First-principles data

Q: What does LAK on r2SCAN geometries give for an In atom (bonded to 6 O; 3.60 Å from the defect) at interstitial H (charge +1; as a hydroxyl; nearest metals Ga at 2.3 Å, Ga at 2.7 Å, In at 2.8 Å, Zn at 2.9 Å and In at 3.0 Å) in amorphous InGaZnO$_{4}$ quenched at 3 K/ps (remark: such values missed their lab check, which had only other elements; a learned potential made the glass; includes a lasting rearrangement of the glass)?
A: The ¹¹⁵In quadrupolar coupling constant C_Q is 201 MHz.